DFT results

Formula & Space group & System & Method & Remark & Result \\
\hline
MgPdTeO$_{6}$ & P$\bar{3}$1c & - & r2SCAN meta-GGA & - & ion-clamped dielectric constant (r²SCAN) 5.04 \\
Zr$_{10}$Ni$_{4}$Pt$_{6}$In$_{6}$Sb$_{3}$Te & P1 & - & r2SCAN meta-GGA & - & formation enthalpy -0.89 eV/atom \\
MgHf$_{7}$O$_{6}$N$_{6}$ & Pa$\bar{3}$ & - & r2SCAN, without spin-orbit coupling, at 300 K & - & DOS effective mass of electrons m$_{de}$ 0.59 m_0; hole density-of-states effective mass 3.67 m_0 \\
CeSiO & Cmcm & - & r2SCAN meta-GGA & - & calculated density 5.67 g/cm^3; formation energy with respect to competing phases 52 meV atom⁻¹; cohesive energy (E$_{coh}$) 6.05 eV/atom; D(E$_{F}$) 0.73 per eV per atom \\
SrCaZr$_{10}$Bi$_{2}$N$_{5}$ & P$\bar{4}$m2 & - & r2SCAN meta-GGA & - & modulus of elasticity in shear 53 GPa; Young modulus 135 GPa \\
Co$_{3}$SnBi & Pnma & - & r2SCAN+rVV10 & - & modulus of elasticity in shear 56 GPa; Young modulus 146 GPa \\
Th3CO4 & R-3m & - & DD-RSH-CAM with spin-orbit coupling & - & calculated energy by which the lowest direct gap exceeds the band gap with the DD-RSH-CAM functional 0.00 eV \\
Sc$_{2}$Hf$_{8}$Sn$_{2}$N$_{9}$(0001) slab & R$\bar{3}$m & - & RPBE & - & RPBE ΔE$_{ads}$(*O) 1.50 eV \\
CdAl$_{3}$PbAs$_{5}$(1 0 1) slab & P1 & - & r2SCAN meta-GGA & may be polar & surface energy σ 0.78 J m-2 \\
Sc3C2 & P2/m & - & r2SCAN meta-GGA & the magnetic order is undecided & total magnetic moment per atom 0.00 μ_B/atom \\
KNaCaNbAs$_{3}$ & Pnma & - & r2SCAN meta-GGA & - & total magnetic moment per atom 0.00 μ_B/atom \\
Cs$_{2}$Cu$_{3}$O$_{2}$Br(0001) slab & P$\bar{3}$m1 & same orientation, cut at a different position & r2SCAN+rVV10 & may be polar & surface energy σ 0.78 J m-2 \\
Ga7As3O18 & P-1 & - & HSE06 hybrid DFT & - & calculated energy band gap 3.56 eV \\
BiScS$_{2}$ & C2/c & - & HSE06 with spin-orbit coupling & - & calculated energy band gap 0.00 eV \\
Mg$_{2}$Ni$_{3}$Pt & P6$_{3}$/mmc & - & r2SCAN meta-GGA & the magnetic order is undecided & highest magnetic moment on any atom 0.46 Bohr magnetons; saturation magnetic polarisation J$_{s}$ 0.00 T; magnitude of the spin polarisation P at the Fermi energy 0.00 %; energy advantage of parallel spin alignment over the best alternative arrangement -4 meV per magnetic atom \\
Zr$_{23}$O$_{4}$N$_{28}$ & C2/m & - & r2SCAN meta-GGA & - & calculated density 5.59 g/cm^3; formation energy with respect to competing phases 80 meV atom⁻¹; cohesive energy (E$_{coh}$) 6.96 eV/atom \\
LaAuO$_{2}$ & R$\bar{3}$m & - & r2SCAN meta-GGA & - & average volume per atom 19.4 A^3/atom \\
Na2Mg2Zr8Cd3N4 & P3m1 & - & r2SCAN meta-GGA & - & formation enthalpy -0.86 eV/atom \\
Co$_{2}$MnN$_{3}$ & R3m & - & r2SCAN meta-GGA & - & calculated density 6.34 g/cm^3; formation energy with respect to competing phases 129 meV atom⁻¹; cohesive energy (E$_{coh}$) 4.58 eV/atom; D(E$_{F}$) 0.31 per eV per atom \\
CuMg$_{2}$InW$_{4}$O$_{16}$ & C2 & - & HSE06 hybrid DFT & - & calculated smallest direct gap 2.87 eV; bandgap calculated with spin–orbit coupling (SOC) 2.73 eV; calculated density 5.89 g/cm^3; formation energy with respect to competing phases 61 meV atom⁻¹ \\
GaSbO4 & I41md & - & r2SCAN+rVV10 & - & average volume per atom 10.7 A^3/atom \\
β-cristobalite-type GeO$_{2}$(1 0 0) slab & I$\bar{4}$2d & - & r2SCAN meta-GGA & perhaps lowered by a distortion & surface energy σ 0.80 J m-2 \\
ScFeCo & Imma & (001) surface & r2SCAN meta-GGA & - & surface energy σ 2.22 J m-2 \\
La$_{3}$Pd$_{4}$Se & P4/mmm & - & r2SCAN meta-GGA & - & incompressibility 79 GPa \\